* layer of atomic F on the ferromagnetic Co(0001) surface, 10.5 F atoms/nm²: rev-vdW-DF2 (remark: this method missed its lab check on pure metals; metastable, as a structure with another adatom moved lies lower) reaction energy per F atom for HF(g) → F* + ½ H2(g), negative if exothermic -0.45 eV
* a layer of atomic F on the Cu(111) surface, 5.9 F atoms/nm²: rev-vdW-DF2 (remark: this method missed its lab check on pure metals) reaction energy per F atom for HF(g) → F* + ½ H2(g), negative if exothermic -0.25 eV